Crystal, Space group, System, Method, Result
Li2BaSiTe4 (100), No. 121, 7.5 Å thick film, PET-MAD-S 1.6 (machine-learned potential), surface energy σ 0.28 J m⁻²
MgRh3In2, No. 123, "Pb dopant on an In site (Pb_In), substitution level 1/8", r²SCAN, unit cell dimension a 3.191 angstrom; unit-cell parameter c 9.472 angstrom; mean dopant–neighbour distance over the 14 closest atoms 2.956 angstrom; volumetric strain based on volume per atom 0.959 %
TiCoNi2Al4, No. 123, "Nb dopant on a Ti site (Nb_Ti), substitution level 1/4", HSE06, energy of substitution 0.37 eV
Hf2TiSiC4, P3m1, "(11-20) surface, 6.8 Å film", vdW-DF3-opt1, ionization potential 3.74 eV